Computed values

| crystal | space group | case | functional | remark | result |
|---|---|---|---|---|---|
| InGaZnO$_4$ | #10 | Zr diffusing interstitially, ordered crystalline, +4 charge state | DFT-r2SCAN | In r2SCAN a form with the displaced host atom further from the guest, or the host further rearranged, lies up to 0.9 eV below the lowest compact form | migration barrier E$_m$ in the [0 1 0] direction 1.54 eV; upper limit on E$_{mig}$ for (1 0 $\bar{1}$) in-plane diffusion 2.04 eV; upper limit of the migration energy for three-dimensional diffusion 2.13 eV |
| TeS2 | R-3m | - | DFT-HSE06 | - | theoretical monolayer band gap 1.06 eV |
| KSmS$_2$(10$\bar{1}$1) surface | #166 | terminated by half a plane of K over S | r2SCAN+rVV10 | - | surface energy 0.77 J m⁻² |
| Co(BF4)F | C2/c | (100) surface, ending in F over F and CoBF, from the bulk band edges | r2SCAN+U | - | electron affinity (EA) 4.08 eV |